Calculated properties

Within SevenNet-0 (machine-learned potential), cubic Laves phase Au2Pb (ε_biax = +3.6% in the (110) plane) is found to have a lowest ω_opt(Γ) (< 0 if imaginary) of 10.63 cm-1.

Within rigid-ion Morse (force field), GeO4Sn [P21/c, #14] (biaxially strained by +1.6% in the (001) plane, cell otherwise fixed) is found to have a lowest ω_opt(Γ) (< 0 if imaginary) of 150.2 cm-1.

Within MACE-MPA-0 (machine-learned potential), CdFe2Hg [Fm-3m, #225] (remark: not the ground state) is found to have a lowest ω_opt(Γ) (< 0 if imaginary) of 78.28 cm-1.

FeO2Zn [P4/mmm, #123] was studied in MACE-MPA-0 (machine-learned potential), where its lowest ω_opt(Γ) (< 0 if imaginary) equals -290.7 cm-1.

w-indium nitride (ε_biax = +3% in the (10-10) plane) was studied in PBEsol, where its lowest ω_opt(Γ) (< 0 if imaginary) equals 81.94 cm-1.

wurtzite gallium nitride [P63mc, #186] (ε_biax = +2% in the (0001) plane) was studied in PBE, where its lowest ω_opt(Γ) (< 0 if imaginary) equals 137.7 cm-1, its mean clamped-ion dielectric constant equals 6.219 and its n∞ (orientational average) equals 2.494. As measured, unstrained GaN (P63mc) has an electronic permittivity of 5.3 and a refractive index of 2.6 (at 400 nm).

Within PBEsol, CdTe2Zn [P3m1, #156] (at p = 3 GPa) is found to have a lowest ω_opt(Γ) (< 0 if imaginary) of 26.37 cm-1.

GeSi4Sn [P3m1, #156] (under uniaxial strain of +1.5% in the [1-100] direction) was studied in LDA, where its lowest ω_opt(Γ) (< 0 if imaginary) equals 61.68 cm-1.

Within r2SCAN, titanium dioxide-II [Pbcn, #60] (under uniaxial strain of +0.5% in the [001] direction) is found to have a lowest ω_opt(Γ) (< 0 if imaginary) of 146.1 cm-1.

Within MACE-MPA-0 (machine-learned potential), O8RhSbSr4 [C2/m, #12] is found to have a lowest ω_opt(Γ) (< 0 if imaginary) of 73.93 cm-1.

Within PBE, dicobalt silicide (Co2Si) [Fm-3m, #225] is found to have a lowest ω_opt(Γ) (< 0 if imaginary) of 235.8 cm-1.

wurtzite zinc telluride [P63mc, #186] was studied in PBEsol, where its lowest ω_opt(Γ) (< 0 if imaginary) equals 44.39 cm-1.

cubic perovskite strontium hafnium sulfide was studied in PBE, where its lowest ω_opt(Γ) (< 0 if imaginary) equals -61.25 cm-1.

rock-salt zinc oxide (ε_biax = -1% in the (001) plane) was studied in rigid-ion Morse (force field), where its lowest ω_opt(Γ) (< 0 if imaginary) equals 297.7 cm-1.

Heusler AlCu2Zr was studied in PBEsol, where its lowest ω_opt(Γ) (< 0 if imaginary) equals 134.7 cm-1.

rock-salt niobium carbide (ε_biax = +2.25% in the (001) plane) was studied in MEAM (force field), where its lowest ω_opt(Γ) (< 0 if imaginary) equals 498.2 cm-1.